Simulation summary

Task: estimate the SevenNet-l3i5 (machine-learned potential) result for a (100)-oriented surface of ordered Zr0.4Ti0.6N (C2/m) (film thickness 13.5 Å).
Answer: surface energy 2.40 J/m^2

Q: What does PET-OMat-S (machine-learned potential) give for a (100)-oriented surface of TiTaCo2Si2 (Pmn21) (film thickness 5.5 Å)?
A: The surface energy is 2.63 J/m^2.

Q: What does PBE give for a (110)-oriented surface of CsCl-type SiCo (Pm-3m) (film thickness 13.8 Å)?
A: The surface energy is 0.85 J/m^2.

Task: estimate the MACE-MPA-0 (machine-learned potential) result for a (010)-oriented surface of Al2GaP2As (Imm2) (film thickness 7.9 Å).
Answer: surface energy 0.71 J/m^2

Task: estimate the PET-MAD-S 1.6 (machine-learned potential) result for a (100)-oriented surface of matlockite-type BaFCl (film thickness 8.9 Å).
Answer: surface energy 0.49 J/m^2

Q: What does PBE give for the (010) surface of Ag2S (Cmcm) (11.1 Å film)?
A: The surface energy is 0.13 J/m^2.

Task: estimate the MACE-MPA-0 (machine-learned potential) result for a (100)-oriented surface of PtPdGeSi (Pmn21) (film thickness 7.1 Å).
Answer: surface energy 1.22 J/m^2

Task: estimate the r²SCAN+D3(BJ) result for a (110)-oriented surface of chalcopyrite silver gallium telluride (film thickness 11.1 Å) (remark: doubtful: it includes the strain energy of another functional's geometry).
Answer: surface energy 0.41 J/m^2